Q: What does r²SCAN give for Al2TeS4 in I4/m?
A: The electron Frohlich coupling is 1.95, the electron polaron binding is 69 meV, the electron polaron mass is 1.4 m_e, the hole Frohlich coupling is 1.94, the hole polaron binding is 68 meV and the hole polaron mass is 1.5 m_e.

Q: What does r²SCAN give for CaMgTi2O6 in R3?
A: The electronic permittivity is 4.42, the ionic permittivity is 14.2, the refractive index is 2.10, the birefringence is 0.259, the reflectance below the gap is 0.126 and the electronic polarisability is 14.1 Å³ per formula unit.